DFT results

We ran r2SCAN on Zr₆In₂N (#225) (remark: the magnetic order is undecided) and found that its largest atom-resolved magnetic moment is 0.06 μ_B, its net magnetization is 0.06 T, its magnitude of the spin polarisation of the Fermi-level density of states is 68 % and its ferromagnetic stabilization energy relative to the lowest competing magnetic order is 3 meV per magnetic atom.
When a SiGe (Ge fraction 0.1875)/SiGe (Ge fraction 0.5) heterostructure, pseudomorphic on Si(110) is calculated with HSE06 + SOC, the conduction band offset (Si₀.₅Ge₀.₅ relative to Si₀.₈₁₂₅Ge₀.₁₈₇₅) is 0.0697 eV, the valence band offset (Si₀.₈₁₂₅Ge₀.₁₈₇₅ relative to Si₀.₅Ge₀.₅) is -0.331 eV, the calculated energy gap of Si₀.₈₁₂₅Ge₀.₁₈₇₅ is 0.955 eV and the calculated energy gap of Si₀.₅Ge₀.₅ is 0.693 eV.
When the Fm3̄m LiBr(110)/Ia3̄ Gd₂O₃(110) interface is calculated with r2SCAN+rVV10 with HSE06 band edges (remark: 4f levels left out), the valence band offset (LiBr relative to Gd₂O₃) is 1.30 eV and the conduction band offset (LiBr relative to Gd₂O₃) is 2.04 eV.
We ran r2SCAN+rVV10 on Ta(110)/Al-terminated Ti₂AlC(0001) and found that its ideal work of separation (W_sep) is 4.16 J/m^2, its work of adhesion (lesser of the work of separation and twice the metal surface energy) is 4.16 J/m^2, its Young–Dupré contact angle is 63.0 ° and its interfacial spacing d is 2.27 angstrom.
When SiO2 (amorphous) is measured, the Young's modulus is 73 GPa (bulk). When SiO2 (amorphous, fused quartz) is measured, the shear modulus is 31.2 GPa (298 K). When pure-silica chabazite (SiO₂) is calculated with r2SCAN, the modulus of rigidity (G) is 16 GPa and the modulus of elasticity is 45 GPa.
When Ir(001) on YF3(010) (β-YF3 structure) is calculated with r2SCAN+rVV10 with HSE06 band edges, the Schottky barrier height for electrons is 4.38 eV.
When the P4/nmm LaOBr(001)/P4/nmm LaSF(001) interface is calculated with r2SCAN+rVV10 with HSE06 band edges, the valence band offset (LaOBr relative to LaSF) is -0.702 eV and the conduction band offset (LaOBr relative to LaSF) is 1.97 eV.
We ran r2SCAN on W on a SiGe(001) substrate and found that its interfacial energy per unit area (γ_int) is 1.76 J/m^2.
When Si0.125Ge0.875/Si0.96875Sn0.03125 on Si(001) is calculated with HSE06 + SOC, the conduction band offset (Si₀.₉₆₈₇₅Sn₀.₀₃₁₂₅ relative to Si₀.₁₂₅Ge₀.₈₇₅) is -0.343 eV, the valence band offset (Si₀.₁₂₅Ge₀.₈₇₅ relative to Si₀.₉₆₈₇₅Sn₀.₀₃₁₂₅) is 0.780 eV, the calculated energy gap of Si₀.₁₂₅Ge₀.₈₇₅ is 0.534 eV and the calculated energy gap of Si₀.₉₆₈₇₅Sn₀.₀₃₁₂₅ is 0.971 eV.
When the R3̄m BaGeF₆(112̄0)/R3̄c Al₂O₃(0001) interface is calculated with r2SCAN+rVV10 with HSE06 band edges, the valence band offset (BaGeF₆ relative to Al₂O₃) is -1.84 eV and the conduction band offset (BaGeF₆ relative to Al₂O₃) is -1.48 eV.
When TiSi₂ on an AlGaSb₂(110) substrate is calculated with r2SCAN, the interfacial energy per unit area (γ_int) is 1.31 J/m^2.
We ran r2SCAN+rVV10 with HSE06 band edges on Cmcm TiSi₂(021) on F4̄3m SiGe(110) (remark: this method failed a lab check: a barrier's change between two metals on one substrate) and found that its Schottky barrier height for electrons is 0.606 eV and its Schottky barrier height for holes is 0.402 eV.
We ran r2SCAN+rVV10 on Fm-3m Pt(111) on P63/mmc Ti2AlC(0001) and found that its separation work is 6.25 J/m^2, its shortest film–substrate distance is 2.47 angstrom and its contact potential difference Φ(Pt) − Φ(Ti₂AlC) is 0.918 eV.
We ran r2SCAN on CaSi on a Si(110) substrate, with segregated Pt and found that its interfacial energy per unit area (γ_int) is 0.158 J/m^2.
When a film of I4₁/amd TiO₂(101) on Fm3̄m Na₂Te(110) is calculated with r2SCAN+rVV10, the separation work is 0.677 J/m^2, the shortest film–substrate distance is 2.23 angstrom and the interface dipole Δ is 0.556 eV.
We ran r2SCAN on ordered ZnTe₀.₂₅S₀.₇₅ (#121) and found that its heat of formation is -0.84 eV atom⁻¹.